formula, case, theory, remark, "trap energy ET − EV for the +6/+5 transition, with respect to the a-HfO₂ valence band [eV]", "trap energy ET − EV for the +5/0 transition, with respect to the a-HfO₂ valence band [eV]"
"O vacancy with extra NH, near the a-HfO₂/a-SiO₂ interface", 1.2 angstroms inside the HfO₂ (amorphous) from interface 1, TASK, one site in one model; the passivant doesn't stay bonded at the defect; includes a wider rearrangement of the stack; an unsure charge correction; its depth differs with its charge; the same calculation in HSE06 missed its lab check, 0.75, 1.27